Simulation summary

* Si(110), with one H on each top Si atom, band of the rock of CH3 bonded to Si (the highest in wavenumber of 3 such; 3 modes per cell) at the reacting site after the step Si-H* + SiMe3(NMe2) → Si-SiMe3* + HNMe2, 1.3 nm² cell: r2SCAN+rVV10 (remark: not checked against measurements; this method's intensities are noisy on Si and Ge, and weak ones by twofold or more; the product may have lower forms) infrared intensity (per cell, field normal to the surface) 93 km/mol
* (0001) face of 4H-SiC with each surface silicon capped by a single OH group, band of the rock of CH3 bonded to Si (mixed with the antisymmetric Si-C stretch of CH3 bonded to Si; the 3rd highest in wavenumber of 3 such; 2 modes per cell) at the reacting site after the step O-H* + SiMe3(NMe2) → O-SiMe3* + HNMe2, 1.0 nm² per periodic cell: rev-vdW-DF2 (remark: not checked against measurements; an idealized termination; the product may have lower forms) infrared intensity (per cell, field normal to the surface) 0.1 km/mol
* SiO2(101) (α-cristobalite) terminated by 2.4 OH and 2.4 trimethylsilyloxy groups per nm², band of the rock of CH3 bonded to Si (mixed with the bend of OH bonded to Si; antisymmetric Si-C stretch of CH3 bonded to Si; the highest in wavenumber of 3 such; 14 modes per cell), 1.6 nm² per periodic cell: PBEsol (remark: not checked against measurements; one of several forms of this termination; rough, from few k-points) infrared intensity (per cell, summed over both in-plane directions) 1800 km/mol
* GaN(0001) covered by 3/4 ML NH2 + 1/4 ML NH3 at Ga atop sites, band of the antisymmetric deformation of NH3 bonded to Ga (mixed with the scissor of NH2 bonded to Ga; 6 modes per cell), 1.0 nm² per periodic cell: PBEsol (remark: not checked against measurements; the slab has an unscreened polarization field; rough, from few k-points) infrared intensity (per cell, summed over both in-plane directions) 11 km/mol
* hydroxylated α-Al2O3(0001), with 15.3 bridging OH per nm², band of the bend of OH bonded to two Al (the 3rd highest in wavenumber of 3 such; one mode per cell) at the reacting site before the step O-H* + SiMe2(NMe2)2 → O-SiMe2(NMe2)* + HNMe2, 1.4 nm² cell: r2SCAN+rVV10 (remark: not checked against measurements; less sure, as it couples to atoms that were held) infrared intensity (per cell, field normal to the surface) 4.9 km/mol
* AlN(10-10), with one NH2 on each top Al and one H on each top N, band of the antisymmetric N-H stretch of weakly hydrogen-bonded NH2 bonded to Al and Mo (one mode per cell) at the reacting site after the step N-H* + MoO2Cl2 → N-MoO2Cl* + HCl, 0.9 nm² cell: PBEsol (remark: not checked against measurements; the product may have lower forms; rough, from few k-points) infrared intensity (per cell, summed over both in-plane directions) 42 km/mol
* hydroxylated monoclinic HfO2(-111) slab carrying 2.3 bridging and 2.3 terminal OH groups per square nanometer, band of the skeletal bend at N bonded to two C, Hf and Si (mixed with the skeletal bend at Si bonded to two C, N and O; one mode per cell) at the reacting site after the step O-H* + SiMe2(NMe2)2 → O-SiMe2(NMe2)* + HNMe2, 1.3 nm² per periodic cell: PBEsol (remark: not checked against measurements; the product may have lower forms; rough, from few k-points) infrared intensity (per cell, summed over both in-plane directions) 3.4 km/mol
* H-covered Ge(001)-2×1, with its top layer of Si, band of the antisymmetric stretch of H bonded to two Si (one mode per cell) at the reacting site after the step H* + H* → H2(g) (with both atoms from the first of two neighbouring top atoms that aren't dimerised (SiH-H and SiH-H); each site atom also has an outer H), 2.6 nm² per periodic cell: PBEsol (remark: not checked against measurements; the product may have lower forms; rough, from few k-points) infrared intensity (per cell, summed over both in-plane directions) 2800 km/mol
* β-Si3N4(0001) with 6.0 NH2 and 6.0 NH per nm², band of the scissor of NH2 bonded to N (mixed with the wag of NH2 bonded to N; one mode per cell) at the reacting site after the step N-MoF5* + N2H4 → N-MoF4(NHNH2)* + HF (earlier: MoF6 binds at N-H and loses F as HF; one surface proton had also moved), 1.5 nm² cell: r2SCAN+rVV10 (remark: not checked against measurements; the product may have lower forms) infrared intensity (per cell, field normal to the surface) 11 km/mol
* hydroxylated tetragonal SrTiO3(001), SrO-ended, with 3.3 OH that bridge two Sr and 3.3 lattice OH per nm², band of the skeletal bend at OH bonded to two Sr and Ti (mixed with the skeletal bend at OH bonded to two Sr; 3 modes per cell), 1.2 nm² cell: rev-vdW-DF2 (remark: not checked against measurements; the real surface's full reconstruction is left out; less sure, as it couples to atoms that were held) infrared intensity (per cell, field normal to the surface) 1.8 km/mol
* clean Si0.75Ge0.25(001)-2×1, band of the Si-Si stretch of SiH3 bonded to Si (mixed with the motion of the slab's own bonds; one mode per cell) at the reacting site after the step SiH4(g) → SiH3* + H* (at the two atoms of one dimer (bare Si and bare Si)), 2.4 nm² per periodic cell: PBEsol (remark: not checked against measurements; the product may have lower forms) infrared intensity (per cell, field normal to the surface) 0.2 km/mol